First-principles data

compound & space group & case & functional & remark & result & experiment \\
\hline
orthorhombic Ag$_5$Sn & Cmmm, No. 65 & (010) face, 12.1 Å thick layer & vdW-DF2 & - & work function φ 4.7 eV & - \\
trigonal Hg$_2$ZnSe$_3$ & P3m1, No. 156 & neutral Hg vacancy (site 1 of 2), 24-site supercell, all Δμ = 0 relative to the elemental phases & DFT-LDA & doubtful & formation energy E$_f$ 1.8 eV & - \\
chalcopyrite copper aluminium disulphide & - & - & r²SCANh & - & calculated widest gap in the density of states around E$_F$ 3.031 eV; calculated electronic gap between occupied and empty levels 3.031 eV & band gap 3.5 eV (chalcopyrite, 298 K) \\
orthorhombic Ca$_2$Ga$_6$SiGe & Amm2, No. 38 & - & AM05 & - & calculated electronic band gap 0.0 eV & - \\
monoclinic MoRuNi & P2$_1$/m, No. 11 & (010) face, 6.3 Å thick layer & r²SCAN & - & E$_{surf}$ 2.7 J/m² & - \\
tetragonal Cs$_2$MgH$_4$ & I4/mmm, No. 139 & - & HSE & - & calculated widest gap in the density of states around E$_F$ 4.022 eV; calculated electronic gap between occupied and empty levels 4.022 eV & - \\
ZrNb$_2$Mo$_2$ & - & (001)-oriented film, slab thickness of about 9 Å, indexed in the ordered cell, Mo atoms nearest the surface replaced with Ta & r²SCAN & - & calculated electronic band gap 0.0 eV & - \\
triclinic ordered SrTe$_{0.75}$Se$_{1.25}$ & P1, No. 1 & - & rev-vdW-DF2 & doubtful: it includes the strain energy of another functional's geometry & mixing energy relative to SrSe$_2$ and SrTe$_2$ in the C2/c structure -1.619 meV per atom & - \\